| formula | symmetry | case | method | crystallographic density D_x [g/cm³] | average nearest-neighbor distance [Å] | average Ge-site bond length (4 nearest neighbors) [Å] |
|---|---|---|---|---|---|---|
| GePbO2 | P4mm | at 3 GPa | PBEsol | 8.632 | 2.112 | 2.038 |